formula & case & functional & remark & highest occupied level of the slab (before the step, relative to vacuum) [eV] & lowest unoccupied level of the slab (before the step, relative to vacuum) [eV] \\
\hline
bare α-Al2O3(1-102) & etch step *OH + *OH → *O + H2O(g) (H2O forming from OH and a neighbouring OH; once the site has reacted with 2 HF), 1.22 nm² cell & r2SCAN+rVV10 & the initial surface may have a lower form & -7.04 & -2.32 \\